Calculations on SrAgAsS3 (Pmn21) with r²SCAN yield a density of 3.99 g/cm³ and a cohesive energy of 3.67 eV/atom. With r2SCAN+rVV10, we obtain for ZnSeCl (P-1) a density of 4.19 g/cm³ and a cohesive energy of 2.77 eV/atom. With r²SCAN, we obtain for Ti6TlB11 (Pmmn) a density of 5.71 g/cm³, an energy above competing phases of 31 meV/atom, a cohesive energy of 6.46 eV/atom and a states at Fermi level of 0.16 per eV per atom. Calculations on tetragonal Ta7Ba2O9S (I4mm, No. 107) with r²SCAN yield a density of 10.24 g/cm³, an energy above competing phases of 55 meV/atom, a cohesive energy of 7.11 eV/atom and a states at Fermi level of 0.15 per eV per atom. Calculations on orthorhombic GaIrTm (Pnma, No. 62) with r²SCAN yield a density of 13.04 g/cm³, an energy above competing phases of -30 meV/atom and a states at Fermi level of 0.49 per eV per atom. Calculations on monoclinic TiZrSe4 (P2/m, No. 10) with vdW-DF3-opt2 yield a density of 5.47 g/cm³, an energy above competing phases of 19 meV/atom and a states at Fermi level of 0.20 per eV per atom. Calculations on Ti8C7 (P4332) with r²SCAN yield a density of 4.76 g/cm³, an energy above competing phases of -1 meV/atom, a cohesive energy of 7.04 eV/atom and a states at Fermi level of 0.30 per eV per atom. With r²SCAN, we obtain for Hf3PbC2Bi (P2/m) a density of 11.74 g/cm³, an energy above competing phases of 13 meV/atom, a cohesive energy of 6.39 eV/atom and a states at Fermi level of 0.18 per eV per atom.